Computed values

amorphous SiO2 with a surface OH density of 4.1 nm⁻², band of the twist of CH2 bonded to C and N (the lower in wavenumber of 2 such; one mode per cell) at the reacting site after the step O-H* + SiMe3(NEt2) → O-SiMe2(NEt2)* + CH4, 1.5 nm² cell by r2SCAN+rVV10 (remark: not checked against measurements; one small patch, and a learned potential made the glass; the product may have lower forms) -> absolute IR intensity A per cell (E-field perpendicular to the surface) 1.4 km/mol
hydroxylated monoclinic HfO2(-111) with terminal and bridging OH densities of 2.3 and 2.3 nm⁻² respectively, band of the bend of OH bonded to two Hf (mixed with the antisymmetric Mo-O stretch of O bonded to Hf and Mo; the 3rd highest in wavenumber of 4 such; one mode per cell) at the reacting site before the step O-H* + O-MoO2Cl* → (O)2MoO2* + HCl (earlier: MoO2Cl2 binds at O-H and loses Cl as HCl), 1.3 nm² cell by rev-vdW-DF2 (remark: not checked against measurements; other bonds also changed, which the equation doesn't show) -> absolute IR intensity A per cell (E-field perpendicular to the surface) 49 km/mol
Si(111) covered with hydrogen except at the reacting site, band of the Si-H stretch of SiH bonded to three Si (one mode per cell) at the reacting site after the step SiH2Cl2(g) → SiH2Cl* + Cl* (at two neighbouring top atoms (bare Si and bare Si)), 1.2 nm² cell by rev-vdW-DF2 (remark: not checked against measurements; the product may have lower forms) -> absolute IR intensity A per cell (E-field perpendicular to the surface) 5.4 km/mol
Mo(110), with half a layer of O in threefold hollows (2×1), band of the torsion of CH3 bonded to N (one mode per cell) at the reacting site after the step SiMe3(NMe2) → SiMe3* + NMe2*, 1.1 nm² cell by r2SCAN+rVV10 (remark: not checked against measurements; the product may have lower forms) -> absolute IR intensity A per cell (E-field perpendicular to the surface) 0.1 km/mol
β-Si3N4(0001) surface terminated with 6.0 NH2 and 6.0 NH per nm², band of the free N-H stretch of hydrogen-bonded NH2 bonded to Hf and Si (one mode per cell) at the reacting site before the step N-HfCl2(NH2)* + NH3 → N-HfCl(NH2)2* + HCl (earlier: HfCl4 binds at N-H and loses Cl as HCl, then NH3 replaces the grafted group's Cl with NH2, releasing HCl), 1.5 nm² cell by r2SCAN+rVV10 (remark: not checked against measurements) -> absolute IR intensity A per cell (E-field perpendicular to the surface) 11 km/mol
bare amorphous InGaZnO4, band of the umbrella of CH3 bonded to two Zn (mixed with the umbrella of CH3 bonded to Ga; one mode per cell) at the reacting site after the step AlMe2* → AlMe* + Me* (earlier: AlMe3 monomer dissociates at its bond to Me), 1.2 nm² cell by GGA-PBEsol (remark: not checked against measurements; one small patch, and a learned potential made the glass; the product may have lower forms; rough, from few k-points) -> infrared intensity per cell, sum of the two in-plane polarizations 1.9 km/mol
NH2/H-terminated AlN(10-10) (one NH2 on each surface Al, one H on each surface N), band of the bend of NH bonded to Al and Hf (mixed with the Hf-N stretch of NH bonded to Al and Hf; the higher in wavenumber of 2 such; one mode per cell) at the reacting site after the step N-H* + HfCl4 → N-HfCl3* + HCl, 0.9 nm² cell by GGA-PBEsol (remark: not checked against measurements; the product may have lower forms) -> absolute IR intensity A per cell (E-field perpendicular to the surface) 53 km/mol
hydroxyl-terminated α-Al2O3(0001) (15.3 μ-OH/nm²), band of the bend of OH bonded to two Al (mixed with the bend of OH bonded to two Al and Ru; the lower in wavenumber of 2 such; one mode per cell) at the reacting site after the step O-H* + RuCp2 → O-Ru(C5H5)* + CpH, 1.4 nm² cell by rev-vdW-DF2 (remark: not checked against measurements; the product may have lower forms; less sure, as it couples to atoms that were held) -> absolute IR intensity A per cell (E-field perpendicular to the surface) 6.4 km/mol